r2SCAN shifted to the HSE06 gap gives ClH3Ra2 (P-3m1) a refractive index at 589 nm (E ⊥ c) of 2.00 and a refractive index n_c at 589 nm of 1.94.

r2SCAN+rVV10 shifted to the HSE06 gap gives Cl8KPb2Sb (P2/m) a principal refractive index at 589 nm (axis inclined 34° to c) of 2.09, a n_b(589 nm) of 2.10 and a refractive index at 589 nm in a direction 35° from the a axis of 2.15.

Experimentally, ZnWO4 (P2/c) has a refractive index of 2.2. r2SCAN+rVV10 shifted to the HSE06 gap predicts that ZnWO4 (zinc tungstate) (C2/c) has a n_b(589 nm) of 2.05, a principal refractive index at 589 nm (axis inclined 52° to c) of 2.16 and a refractive index at 589 nm in a direction 11° from the a axis of 2.31.

r2SCAN shifted to the HSE06 gap gives CuCrHfS4 (P2) a refractive index at 589 nm in a direction 47° from the a axis of 3.81, a n_b(589 nm) of 3.95 and a principal refractive index at 589 nm (axis inclined 40° to c) of 4.67.

r2SCAN+rVV10 shifted to the HSE06 gap predicts that HfRb2S6Y2 (C2/m) has a refractive index at 589 nm normal to the ab plane of 2.19, a refractive index along the a axis at 589 nm of 2.36 and a n_b(589 nm) of 2.37.

r2SCAN+rVV10 shifted to the HSE06 gap predicts that BaZrSe3 (barium zirconium selenide) (Pnma) has a refractive index along the a axis at 589 nm of 3.59, a n_b(589 nm) of 3.50 and a refractive index n_c at 589 nm of 3.48.

r2SCAN+rVV10 shifted to the HSE06 gap predicts that GaInS3 (P1) has a refractive index at 589 nm in a direction 19° from the a axis of 2.62, an index of refraction at 22° to the b-axis for a wavelength of 589 nm of 2.64 and a principal refractive index at 589 nm (axis inclined 26° to c) of 2.75.

r2SCAN+rVV10 shifted to the HSE06 gap gives 2H-gadolinium diiodide a refractive index at 589 nm (E ⊥ c) of 3.14 and a refractive index n_c at 589 nm of 2.36.

r2SCAN+rVV10 shifted to the HSE06 gap gives K2PbSnTe4 (I-42m) a refractive index at 589 nm (E ⊥ c) of 3.49 and a refractive index n_c at 589 nm of 4.02.

r2SCAN+rVV10 shifted to the HSE06 gap predicts that I4MgSr (P2/m) has a RI at 589 nm (almost normal to the bc plane) of 2.01, a n_b(589 nm) of 2.04 and a principal refractive index at 589 nm (axis inclined 9° to c) of 2.05.

r2SCAN shifted to the HSE06 gap predicts that AtC2LaO6 (C2/c) has a n_b(589 nm) of 1.80, a refractive index at 589 nm in a direction 16° from the a axis of 1.81 and a principal refractive index at 589 nm (axis inclined 49° to c) of 2.09.

r2SCAN shifted to the HSE06 gap gives double perovskite Ca2LaNbO6 a principal refractive index at 589 nm (axis inclined 47° to c) of 2.05, a refractive index at 589 nm in a direction 12° from the a axis of 2.09 and a n_b(589 nm) of 2.09.

r2SCAN shifted to the HSE06 gap gives Sr3GeN3 (R-3) a refractive index at 589 nm (E ⊥ c) of 2.73 and a refractive index n_c at 589 nm of 1.63.

r2SCAN+rVV10 shifted to the HSE06 gap gives BaNbRbSe4 (P21/m) a refractive index at 589 nm nearly normal to the ab plane of 2.48, a refractive index at 589 nm in a direction 9° from the a axis of 2.60 and a n_b(589 nm) of 2.62.

r2SCAN+U+rVV10 shifted to the HSE06 gap gives CsMnI3 (cesium manganese iodide) (P63/mmc) a refractive index at 589 nm (E ⊥ c) of 2.07 and a refractive index n_c at 589 nm of 2.08.

r2SCAN+rVV10 shifted to the HSE06 gap gives C2H6P2S6 (P21/c) a principal refractive index at 589 nm (axis inclined 5° to c) of 2.11, a RI at 589 nm (almost normal to the bc plane) of 2.28 and a n_b(589 nm) of 2.36.

r2SCAN+rVV10 shifted to the HSE06 gap predicts that AlH4 (P-31m) has a refractive index at 589 nm (E ⊥ c) of 1.69 and a refractive index n_c at 589 nm of 1.54.

r2SCAN+rVV10 shifted to the HSE06 gap predicts that InNa3S3 (C2/c) has a principal refractive index at 589 nm (axis inclined 45° to c) of 2.01, a n_b(589 nm) of 2.08 and a refractive index at 589 nm in a direction 17° from the a axis of 2.10.

r2SCAN shifted to the HSE06 gap gives LiFePuO6 (P42nm) a refractive index at 589 nm (E ⊥ c) of 2.97 and a refractive index n_c at 589 nm of 3.04.

r2SCAN+rVV10 shifted to the HSE06 gap gives K2NpS6Y2 (C2/m) a refractive index at 589 nm normal to the ab plane of 2.04, a refractive index along the a axis at 589 nm of 2.23 and a n_b(589 nm) of 2.23.

r2SCAN shifted to the HSE06 gap gives BaPbGeO4 (P212121) a refractive index along the a axis at 589 nm of 2.00, a n_b(589 nm) of 1.99 and a refractive index n_c at 589 nm of 2.01.

r2SCAN+U shifted to the HSE06 gap gives Mg2MoO4 (P4122) a refractive index at 589 nm (E ⊥ c) of 2.21 and a refractive index n_c at 589 nm of 2.03.

r2SCAN shifted to the HSE06 gap gives BClMg2N2 (Pbca) a refractive index along the a axis at 589 nm of 1.80, a n_b(589 nm) of 1.88 and a refractive index n_c at 589 nm of 1.86.

r2SCAN shifted to the HSE06 gap gives AgO8S2Zn (C2/m) an index of refraction at 7° to the b-axis for a wavelength of 589 nm of 1.50, a refractive index at 589 nm in a direction 13° from the a axis of 2.28 and a principal refractive index at 589 nm (axis inclined 17° to c) of 2.39.

r2SCAN+rVV10 shifted to the HSE06 gap gives Cl4CsHg2In (P1) a principal refractive index at 589 nm (axis inclined 18° to c) of 1.98, an index of refraction at 27° to the b-axis for a wavelength of 589 nm of 2.02 and a refractive index at 589 nm in a direction 4° from the a axis of 2.20.

r2SCAN+rVV10 shifted to the HSE06 gap predicts that C18H14N8 (P-1) has an index of refraction at 38° to the b-axis for a wavelength of 589 nm of 1.64, an index of refraction at 53° to the b-axis for a wavelength of 589 nm of 1.92 and a refractive index at 589 nm in a direction 42° from the a axis of 2.08.

r2SCAN shifted to the HSE06 gap predicts that B4CuLu2O10 (P21/c) has a n_b(589 nm) of 1.80, a refractive index at 589 nm in a direction 16° from the a axis of 1.84 and a principal refractive index at 589 nm (axis inclined 16° to c) of 1.86.

r2SCAN+rVV10 shifted to the HSE06 gap gives CeCl2RbTe (Cmcm) a refractive index along the a axis at 589 nm of 2.16, a n_b(589 nm) of 1.86 and a refractive index n_c at 589 nm of 2.15.

r2SCAN+rVV10 shifted to the HSE06 gap predicts that C8H3F2NO (P212121) has a refractive index along the a axis at 589 nm of 1.60, a n_b(589 nm) of 1.95 and a refractive index n_c at 589 nm of 1.98.

r2SCAN shifted to the HSE06 gap gives BaSr2WO6 (P21/c) a principal refractive index at 589 nm (axis inclined 16° to c) of 2.03, a refractive index at 589 nm in a direction 18° from the a axis of 2.05 and a n_b(589 nm) of 2.06.

r2SCAN+rVV10 shifted to the HSE06 gap gives ErI2Br (C2/m) a principal refractive index at 589 nm (axis inclined 42° to c) of 2.04, a n_b(589 nm) of 2.07 and a refractive index at 589 nm in a direction 23° from the a axis of 2.13.

r2SCAN shifted to the HSE06 gap gives BiErO9W2 (Pnma) a refractive index along the a axis at 589 nm of 2.18, a n_b(589 nm) of 2.29 and a refractive index n_c at 589 nm of 2.22.